First-principles data

Within Hartree-Fock, monoclinic ordered Cs₀.₅Rb₀.₅Br₂ in C2/m (remark: doubtful: it includes the strain energy of another functional's geometry) is found to have an energy of mixing from CsBr2 and RbBr2 in the C2/m structure of 1.536 meV/atom.